First-principles data

| Formula | Space group | Method | Remark | Formation energy [eV atom⁻¹] |
|---|---|---|---|---|
| La2Co4Sb3As | Amm2 | MACE-MPA-0 (machine-learned potential) | - | -0.56 |
| SrAuP | P-6m2 | PET-OMAD-S (machine-learned potential) | - | -0.92 |
| tetragonal YTa2Rh3 intermetallic | P4/mmm | PET-OMat-S (machine-learned potential) | - | -0.49 |
| In2H2O2SeS | Pm | SevenNet-0 (machine-learned potential) | - | -0.99 |
| tetragonal VW2TiSi8 (vanadium tungsten titanium silicide) | P4/mmm | PBEsol | - | -0.50 |
| In2Al2P3As | R3m | PBEsol | - | -0.34 |
| orthorhombic CaLiAuAl intermetallic | Cmc21 | r2SCAN+SOC | - | -0.59 |
| rhombohedral In2Al3As3Sb2 | R3m | LDA | doubtful: it includes the strain energy of another functional's geometry | -0.20 |
| Ge3Si5 | P-43m | PET-OMAD-S (machine-learned potential) | - | 0.01 |
| tetragonal Mo3RhPt2 intermetallic | P4/mmm | PBEsol+SOC | doubtful: it includes the strain energy of another functional's geometry | -0.26 |
| trigonal Mg3Cd2ZnS6 (magnesium cadmium zinc sulfide) | P3m1 | optB86b-vdW | doubtful: it includes the strain energy of another functional's geometry | -1.16 |
| rhombohedral MgSc2Se4 (magnesium scandium selenide) | R-3m | RPA@r2SCAN | - | -1.53 |
| tetragonal In4AlAs5 (indium aluminum arsenide) | I-4 | r2SCAN+D3(BJ)+SOC | doubtful: it includes the strain energy of another functional's geometry | -0.41 |
| tetragonal CrV2ScN (chromium vanadium scandium nitride) | P4/mmm | HSE06 | doubtful: the cells may be in different spin or electronic states, so their differences needn't come from the stated change | -0.09 |
| La2Au2S5O | P1 | SevenNet-l3i5+D3(BJ) (machine-learned potential) | - | -1.27 |
| tetragonal Ag2HgSiTe4 | I-42m | r2SCAN+rVV10 | - | -0.10 |
| tetragonal RbLiSe (rubidium lithium selenide) | P4/nmm | PBEsol | - | -1.20 |
| NbMo3CN | Imm2 | r²SCAN | - | -0.39 |
| tetragonal CsHgF (cesium mercury fluoride) | P4/nmm | r²SCAN | - | -1.85 |
| orthorhombic MgZnS2 (magnesium zinc sulfide) | Pmc21 | PBEsol | - | -1.12 |
| monoclinic Mg6Se4TeS | Cm | PET-OMat-S (machine-learned potential) | - | -1.20 |
| RhIr3 | Cmmm | HSE06 | - | -0.01 |
| tetragonal Ti2TaAl5 intermetallic | I4/mmm | PBEsol | - | -0.34 |
| monoclinic InGa3NAs3 | Pm | r2SCAN+D3(BJ) | - | -0.28 |